compound; system; theory; remark; log10 of the frequency factor for reaction of the adsorbed molecule in s⁻¹ at 250 °C; log10[k(250 °C)/s⁻¹] for the adsorbed precursor state reacting; log10 γ (γ = reaction probability per collision) at 250 °C
bare Mo(110) surface; "reaction [C2H5S]* + Mo(CO)6 → [C2H5S]Mo(CO)5* + CO at a full inhibitor layer of ethanethiol (bound by EtSH → C2H5S* + ½ H2; 5.9 per nm²), less one molecule per cell,, lateral cell area 1.54 nm², under 10 Pa of gas"; transition-state theory on r2SCAN+rVV10; "not checked against measurements; from a constrained structure, not a true saddle; with estimated vibrations"; 9.0; 0.6; -13.5